Formula  Case  Theory  Remark  Result
gas-phase reaction GaCl2(NEt2) → GaHCl2 + EtN=CHMe  -  PBE0-D3(BJ)  not checked against measurements  reaction enthalpy at 298 K 116.8 kJ mol⁻¹; reaction entropy at 298 K and 1 bar 180 J/(mol K)
isolated N⁰–Os⁰ atom pair  lowest electronic state found, the interaction energy over the bare nuclei's repulsion  scalar-relativistic r²SCAN  not checked against measurements; lacks spin-orbit coupling, which matters here  screening function at an interatomic distance of 1.4 Å -0.000669; screening function at an interatomic distance of 1.5 Å -0.00105
Ru(0001) (clean surface)  reaction Hf(NMe2)4 → Hf(NMe2)3* + NMe2* (Hf(NMe2)4 = tetrakis(dimethylamido)hafnium) at a full inhibitor layer of thiophene (bound by thiophene → C4H4S*; 2.5 per nm²), 1.57 nm² cell, gas at 10 Pa  transition-state theory on r²SCAN+rVV10  not checked against measurements; from a constrained structure, not a true saddle; with estimated vibrations  log10 of the pre-exponential factor for the reaction from the adsorbed state in s⁻¹ at 250 °C 13.1; log10 of the first-order rate constant for reaction of the adsorbed species, in s⁻¹, at 250 °C -13.0
solution-phase reaction H3PO4 + Si(OH)(SiH3)3 → H2O + Si(SiH3)3(OP(O)(OH)2) with water as the solvent  undissociated molecules at 1 mol/L in pure water, no explicit solvent  r²SCAN-D4/SMD//B3LYP-D4  checked against only a few measurements  reaction Gibbs energy ΔrG at 25 °C 4.0 kJ mol⁻¹